First-principles data

[rev-vdW-DF2] reaction W((CH3)3CN)2(N(CH3)2)2(g) → W(s) + 2 CH3C(CH2)CH3(g) + 2 CH3NCH2(g) + 2 H2(g) + N2(g) (remark: this method missed its lab check, putting depositions too far uphill): E_elec(products) − E_elec(reactants) = 4.38 eV, ΔG at 200 °C with each gas at 1 bar = -0.66 eV, ΔG at 300 °C with each gas at 1 bar = -1.54 eV, ΔG at 400 °C with each gas at 1 bar = -2.44 eV